First-principles data

When TaPtCu (#187) is calculated with PBEsol, the elastic Debye temperature is 311.9 K.
When NiCu4Sn (#216) is calculated with r2SCAN, the theoretical band gap is 0.00 eV.
We ran MACE-MPA-0 (machine-learned potential) on PbZn2SeTe2 (Cm) and found that its volume is 32.5 Å³/atom.
We ran r2SCAN on TaCo2Cu (Immm) and found that its density of states within about 0.4 eV of the Fermi level is 0.451 states/eV per atom and its highest zone-centre vibration of the computed cell is 271.3 cm⁻¹.
When BaZnBiH (P3m1) is calculated with PBEsol, the formation energy is -0.61 eV/atom.
When Zr2SnPtTe8 (#156) is calculated with LDA, the theoretical band gap is 0.00 eV.
We ran MACE-MPA-0 (machine-learned potential) on Ge2Si3C2 (#160) (P = 6 GPa) and found that its lowest optical phonon at the zone centre (negative if imaginary) is 36.26 cm⁻¹.
We ran vdW-DF-C09 on Rh4CuAl5 (#187) and found that its volume is 14.0 Å³/atom.
We ran r2SCAN on ordered PbSn0.5Ge0.5P2 (#82) (cell parameters taken from Cd2SnGeP4) and found that its lowest optical phonon at the zone centre (negative if imaginary) is -99.30 cm⁻¹.
We ran rVV10 on Zr2HfNbSe8 (#12) ((100) biaxial strain, ε = +1%) and found that its density of states within about 0.4 eV of the Fermi level is 0.379 states/eV per atom, its energy relative to the unstrained cell is 1.290 meV/atom and its mean in-plane stress, positive in tension is 0.808 GPa.
When Hg4ZnS5 (I-4m2) (on the lattice of Cd4ZnS5) is calculated with PBEsol, the lowest optical phonon at the zone centre (negative if imaginary) is 17.77 cm⁻¹.
We ran HSE06 on YZrAl6 (#187) and found that its theoretical band gap is 0.00 eV.
We ran PET-MAD-S 1.6 (machine-learned potential) on K5NaO2Po (P4/mmm) and found that its volume is 31.5 Å³/atom.
We ran HSE06 on SrPdZn4 (#216) (remark: doubtful: it includes the strain energy of another functional's geometry) and found that its formation energy is -0.31 eV/atom.
When LuTiSi (#129) is calculated with r2SCAN, the density of states within about 0.2 eV of the Fermi level is 0.805 states/eV per atom, the Drude plasma energy (mean over directions) is 2.727 eV, the Drude plasma energy (in the basal plane) is 3.003 eV, the Drude plasma energy (along c) is 2.069 eV, the resistivity times mean free path, ρλ (mean over directions) is 19.98 10⁻¹⁶ Ω m² and the resistivity times mean free path, ρλ (in the basal plane) is 16.55 10⁻¹⁶ Ω m².
We ran SevenNet-l3i5 (machine-learned potential) on MgScCu2 (#225) ((111) biaxial strain, ε = +1%) (remark: without LO-TO splitting) and found that its highest zone-center phonon is 250 cm-1.
When Ca3Zn3BiSb2H3 (R3) is calculated with DSH, the theoretical band gap is 1.53 eV.
When Ba2CuO3 (#71) ((001) biaxial strain, ε = +1.5%) is calculated with PBEsol+DMFT, the largest lasting moment of a d shell in the paramagnet is 0.044 μB, the largest instantaneous moment of a d shell is 0.680 μB and the mass enhancement of the quasiparticles is 1.171.
We ran PBEsol on Mg2Zn3CdS2Se4 (#1) and found that its electron effective mass is 0.15 m_e.
We ran vdW-DF-cx on Sn2Se3 (C2/m) and found that its density of states within about 0.4 eV of the Fermi level is 0.432 states/eV per atom.
We ran HSE06 on Ag2CdGeS2Se2 (#5) and found that its formation energy is -0.42 eV/atom.
When In3AlP3Sb (R3m) (+3.38% shear strain between [0001] and [11-20]) is calculated with HISS, the theoretical smallest direct gap is 0.562 eV, the energy relative to the unstrained cell is 3.105 meV/atom and the shear stress is 1.130 GPa.
We ran r2SCAN on VMoC2 (#160) (cell parameters taken from TiMoC2) and found that its resistivity times mean free path, ρλ (in the basal plane) is 13.14 10⁻¹⁶ Ω m² and its resistivity times mean free path, ρλ (along c) is 7.653 10⁻¹⁶ Ω m².
When HgZn2SSe2 (#44) is calculated with PBEsol, the transverse speed of sound in a polycrystal is 1.948 km/s and the elastic Debye temperature is 227.8 K.
When AgGaP2Se5S (P1) is calculated with HSE06+D3, the theoretical band gap is 1.63 eV.
We ran HSE06 on CaAgP (#194) and found that its density is 4.709 g/cm³, its mean distance to the nearest neighbour is 2.724 Å, its lattice constant a is 4.337 Å, its lattice constant c is 7.747 Å and its mean distance from the Ca site to its 12 nearest neighbours is 3.165 Å.
We ran PBEsol on MgO (#225) ([111] axis strained uniaxially by +0.75%) and found that its energy relative to the unstrained cell is 0.526 meV/atom and its uniaxial stress, positive in tension is 2.482 GPa.
When CaPtN (#131) is calculated with r2SCAN-L, the density of states within about 0.2 eV of the Fermi level is 0.331 states/eV per atom.
We ran PBEsol on VRu2Zn (P4/mmm) and found that its volume is 13.1 Å³/atom.
When Nb2C (#164) is calculated with PBEsol, the volume is 13.8 Å³/atom.
We ran PBEsol on Sb2Al3As5 (I-4m2) (at 3 GPa) and found that its density of states within about 0.2 eV of the Fermi level is 0.170 states/eV per atom.
We ran evGW0@r2SCAN on AlB2PAs2 (#44) ([010] axis strained uniaxially by -1%) and found that its theoretical smallest direct gap is 2.115 eV.